First-principles data

We ran r2SCAN meta-GGA on Li3RhH4 [Cmcm] (at 300 K) and found that its percentage contribution of tunneling to thermal conductivity is 15.